* ZrTe (#187): r2SCAN+rVV10 work of adhesion to sapphire(0001) by r2SCAN+rVV10 2.13 J/m², wetting ratio with sapphire(0001) by r2SCAN+rVV10 0.71